| compound | system | functional | remark | result |
|---|---|---|---|---|
| O interstitial near the amorphous SiO2/amorphous InGaZnO4 interface | 6.2 Å into the amorphous InGaZnO4 from interface 2, bonded to 1 In + 1 O + 1 Zn at charge +2, bonded to 2 Ga + 1 In + 1 Zn at charge -2 | HISS | one site in one model; a metastable level in HSE06; the glass itself may hold the carrier; the defect moves or rebonds away from this site; the same calculation in HSE06 missed its lab check | 0/-1 trap level above the valence band edge of amorphous InGaZnO4 3.07 eV |
| O vacancy with 2 added H atoms near the amorphous Al2O3/amorphous InGaZnO4 interface | 1.5 Å into the amorphous InGaZnO4 from interface 1 | HISS | one site in one model; one charge is only metastable; the glass itself may hold the carrier; the passivant doesn't stay bonded at the defect; includes a wider rearrangement of the stack; the same calculation in HSE06 missed its lab check | +4/+3 trap level above the valence band edge of amorphous InGaZnO4 4.49 eV |